DFT results

Ru2RhAl3 (space group P4/mmm), V_Al^{0} defect (next to 4 Rh and 4 Ru), calculated in a cell of 24 atoms
functional: MS-B86bl
density of states within about 0.4 eV of the Fermi level: 0.718 states/eV per atom

ScIrBi (space group F-43m), Ar_i^{0} defect, calculated in a cell of 24 atoms
functional: r²SCAN
density of states within about 0.4 eV of the Fermi level: 0.699 states/eV per atom

Ti3NbC2N2 (space group Pm), V_Ti^{0} defect (site 2 of 4), calculated in a cell of 32 atoms
functional: r2SCAN+SOC
density of states within about 0.4 eV of the Fermi level: 0.287 states/eV per atom

ScTi7Ni4 (space group Imma), middle pair
functional: GGA-PBEsol
density of states within about 0.4 eV of the Fermi level: 1.375 states/eV per atom
interaction energy of the pair (negative for attraction): 0.007 eV

Hf2Ti2CN3 (space group P4/mmm), O_C defect, 1 of 4 replaced
functional: r²SCAN
density of states within about 0.4 eV of the Fermi level: 0.365 states/eV per atom

Y3Pd2Ga (space group P4/mmm), Ti substituting for Y (8-fold site), 1 in 12
functional: HSE
density of states within about 0.4 eV of the Fermi level: 0.511 states/eV per atom

ZrTiW2Si8 (space group C222)
functional: WC
density of states within about 0.4 eV of the Fermi level: 0.318 states/eV per atom

KBa3Nb4O12 (space group P4/mmm), C_O defect (site 3 of 3), 1 of 24 replaced
functional: r²SCAN
density of states within about 0.4 eV of the Fermi level: 0.191 states/eV per atom